Task: estimate the DFT-r2SCAN result for BaAu [Pnma].
Answer: C$_{abs}$/V of a small sphere in water (400–700 nm) 33 μm²/μm³ and C$_{abs}$/V of a small sphere in water (700–1350 nm) 8.6 μm²/μm³